First-principles data

## Pca2_1 Hf₀.₅Zr₀.₅O₂ (100) slab in vacuum (6 cation layers), polar c axis, alternating Hf/Zr planes, 1 × (O → 2 Cl) per 26 Å² surface cell on each side
HSE06 on r2SCAN+rVV10 geometries results
remark: not checked against measurements; the bare film is only metastable
formation energy of the Cl-substituted slab from the clean slab and HCl with loss of H₂O, per O replaced by 2 Cl (negative if favourable): -0.688 eV
ionization energy shift with respect to the bare film (referenced to the bulk band edge, average of both faces): 0.68 eV